Q: What does r2SCAN+rVV10 give for SiSb2Se4 (space group R-3m)?
A: The lowest optical phonon at the zone centre (negative if imaginary) is -54.88 cm⁻¹.

Q: What does RS-DDH give for Zn2CdHgS3Se (space group Pm) (+2.4% biaxial strain in the (001) plane, other dimensions held)?
A: The theoretical band gap is 1.50 eV.